According to WC, La₃NiAg₂ (P4/mmm, No. 123) (remark: doubtful: it includes the strain energy of another functional's geometry) has an energy of formation of -0.18 eV/atom.

According to SevenNet-l3i5 (machine-learned potential), La6CoO12 (R-3) (remark: without LO-TO splitting) has a top optical phonon of 512 cm-1.